At the r²SCAN+rVV10 level, tricarbonyl(cycloheptatriene)molybdenum adsorbed on a full inhibitor layer of acetic acid (bound by AcOH + OH* → C2H3O2* + H2O; 5.4 per nm²), less one molecule per cell, on a-Al2O3 with a surface OH coverage of 7.2 per nm² (surface cell area 1.11 nm²) (remark: one patch of a glass that a learned potential made; the reference layer relaxed to a lower form; the slab has a lower form) shows a d_min(H_molecule–O_inhibitor) of 2.25 Å, a precursor Mo height above the top non-hydrogen atom of the undisturbed layer of 0.7 Å and an adsorbate net charge from Bader analysis of 0.01 e. At the r²SCAN+rVV10 level, methoxo(methyl)bis(methylcyclopentadienyl)hafnium adsorbed on a full inhibitor layer of acetylacetone (enol) (bound by Hacac + NH2* → C5H7O2* + NH3; 3.4 per nm²) on NH2/NH-terminated amorphous Si3N4 (4.3 NH2/nm², 4.3 NH/nm²) (surface cell area 1.16 nm²) (remark: one patch of a glass that a learned potential made; the slab has a lower form) shows a d_min(H_molecule–O_inhibitor) of 2.40 Å, a precursor Hf height above the top non-hydrogen atom of the undisturbed layer of 2.8 Å and an adsorbate net charge from Bader analysis of 0.00 e. According to r²SCAN+rVV10, bis(cyclopentadienyl)dimethylhafnium adsorbed on a full inhibitor layer of acetic acid (bound by AcOH + OH* → C2H3O2* + H2O; 6.7 per nm²) on a-HfO2 with a surface OH coverage of 6.7 per nm² (surface cell area 1.19 nm²) (remark: one patch of a glass that a learned potential made) has a d_min(H_molecule–O_inhibitor) of 2.35 Å, a precursor Hf height above the top non-hydrogen atom of the undisturbed layer of 2.0 Å and an adsorbate net charge from Bader analysis of 0.01 e. At the r²SCAN+rVV10 level, tetrakis(dimethylamido)hafnium adsorbed on a full inhibitor layer of trimethoxy(propyl)silane (bound by Si(nPr)(OMe)3 + H* → SiC5H13O2* + CH4O; 2.8 per nm²) on a-SiO2 with a surface OH coverage of 4.1 per nm² (surface cell area 1.45 nm²) (remark: one patch of a glass that a learned potential made; the slab has a lower form) shows a d_min(H_molecule–O_inhibitor) of 2.46 Å, a precursor Hf height above the top non-hydrogen atom of the undisturbed layer of 2.6 Å and an adsorbate net charge from Bader analysis of 0.02 e. According to r²SCAN+rVV10, bis(ethylcyclopentadienyl)ruthenium adsorbed on a full inhibitor layer of acetic acid (bound by AcOH → C2H3O* + O* + ½ H2; 3.9 per nm²) on clean Mo(110) (surface cell area 1.54 nm²) has a d_min(H_molecule–O_inhibitor) of 2.40 Å, a precursor Ru height above the top non-hydrogen atom of the undisturbed layer of 1.9 Å and an adsorbate net charge from Bader analysis of 0.01 e.